r²SCAN run on monoclinic Sn2Pd3Ni3 [Pm, monoclinic] finished: enthalpy of formation = -0.3 eV per atom